Simulation summary

- SrZrO3 (perovskite, 8 f.u. cell, 2 Sn in place of Zr), one special quasirandom structure relaxed to zero stress, space group P21/m, pseudocubic a ≤ b ≤ c: PBEsol (remark: the same calculation in r2SCAN+rVV10 missed its lab check) soft-mode frequency along the a axis 115 cm⁻¹, b-axis soft-mode frequency 142 cm⁻¹, frequency of the soft mode polarized along c 142 cm⁻¹, soft-mode fraction of the ionic dielectric constant along a 0.23, soft-mode fraction of the ionic dielectric tensor component ε_ion,bb 0.11, Δε_soft/ε_ion along c 0.14
- wurtzite AlN (P63mc), Zn on Al's site next to interstitial H, charge -1, spin 1/2, about Cs symmetry, nucleus: Al with 4 N at 1.87 to 1.90 Å, 4.0 Å from the atom with the most spin: HSE06 (remark: this charge is never the stable one; the isotropic part lacks core polarization) isotropic hyperfine parameter a for ²⁷Al 27.7 MHz, ²⁷Al anisotropic hyperfine constant b (A∥ = a + 2b) 2.41 MHz